Simulation summary

SrMgC2O6 [R-3], +2% biaxial strain in the (0001) plane | HSE06 | calculated band gap 7.0 eV
CuPF6 [Fm-3m, No. 225] | HSE06 | calculated band gap 3.3 eV
Sc2S2Se [Immm, No. 71] | HSE06 | calculated band gap 2.1 eV
Ca2ZnO3 [Immm, No. 71], lattice fixed to that of Sr2ZnO3 | LDA | calculated band gap 1.1 eV
Mg2HgZn3Se6 [P3m1, No. 156] | r2SCAN+rVV10 | calculated band gap 0.9 eV
2H-MoTe2 | HSE12s | calculated band gap 1.0 eV; vs experiment: band gap 1.0 eV (2H, indirect, bulk)
B1 GaSb | TASK | calculated band gap 0.0 eV; vs experiment: GaSb (zinc-blende, F-43m): band gap 0.68 eV (direct)
Hf2Ru [I4/mmm, No. 139] | HSE06 | calculated band gap 0.0 eV
Rb2SCl6 [Fm-3m, No. 225], ε_[111] = +0.5%, uniaxial | B1WC | calculated band gap 3.0 eV
HgZn4SeTe4 [Cm, No. 8], (001) biaxial strain, ε∥ = +1.5%, ε⊥ = 0 | HSE06 | calculated band gap 1.2 eV
InSiTe3 [P-31m], -0.8% uniaxial strain along [1-100] | HSE06+D3 | calculated band gap 1.0 eV
Sn3Ge2SiN8 [R3m] | HSE12 | calculated band gap 2.4 eV
TiNbMo4 [P-3m1, No. 164] | HISS | calculated band gap 0.0 eV
Ag2HgGeS4 [I-42m, No. 121], -3% (001) biaxial strain | WC | calculated band gap 0.2 eV
AuInSTe [I212121, No. 24] | PBEsol+D3 | calculated band gap 0.0 eV
Na2MnSnBr6 [R3, No. 146] | HSE06 | calculated band gap 3.3 eV